First-principles data

compound	symmetry	theory	remark	energy relative to the C2/m order with 48% unlike pairs [meV/atom]
yttrium scandium nitride (Y3Sc4N7)	Cm, no. 8	revPBE	doubtful: it includes the strain energy of another functional's geometry	2.583